Crystal & Symmetry & System & Method & Computed smallest direct gap [eV] & measured \\
\hline
3R-tungsten disulfide & R3m, No. 160 & ε = +2.4% along [11̄00], all other strain components zero & HSE06+D3(BJ) & 2.145 & unstrained WS2 (3R, R3m): smallest direct gap 2.06 eV (77 K, A exciton transition energy, exciton binding not added) \\